r²SCAN run on BaO24Sr7Ti8 in Pm-3m, Na replacing Sr (site 3 of 3), 1 in 7 finished: unit cell dimension a = 7.837 angstrom, change in average atomic volume = -0.409 %
GGA-PBEsol run on zinc aluminate in Cmcm finished: static dielectric constant ε0 = 15.7 [measured: ZnAl2O4 (spinel, Fd-3m): static permittivity = 8.71 (microwave frequency, transparent SPS ceramic)]
vdW-DF-cx run on AlCoHfIr (110) surface in F-43m, 6.5 Å film finished: D(E) averaged from about 0.2 eV below to about 0.2 eV above EF = 0.654 states/eV per atom, maximum spin magnetic moment on a single atom = 0.002 μB
HSE run on C2CrSc2 (001) surface in C2/m, 11.0 Å film finished: work function = 3.18 eV
PET-OMat-S (machine-learned potential) run on CCs in P31m, neutral Cs vacancy (site 1 of 2), 36-atom cell, C-rich finished: formation enthalpy = 1.67 eV
HISS run on CuPt3Sc2Si4 in P-4m2, Ag replacing Pt (12-fold site), 1 in 12 finished: D(E) averaged from about 0.4 eV below to about 0.4 eV above EF = 0.317 states/eV per atom
HSE run on Cd5S3Te2 in R3m finished: unit cell dimension a = 4.347 angstrom, c = 53.47 angstrom, theoretical density = 5.201 g/cm³, ⟨dNN⟩ = 2.621 angstrom, minimum nearest-neighbour distance = 2.537 angstrom
GGA-PBEsol run on Fr3Lu2S6Y in C2/m finished: compression modulus = 47 GPa